DFT results

Mg2Si2As3P (C2) was studied in r²SCAN, where its modulus of rigidity equals 33.6 GPa, its tensile modulus equals 86.6 GPa, its Poisson's ratio ν equals 0.29, its crystal density equals 3.29 g cm⁻³, its bulk modulus equals 68.2 GPa and its universal elastic anisotropy index equals 1.1.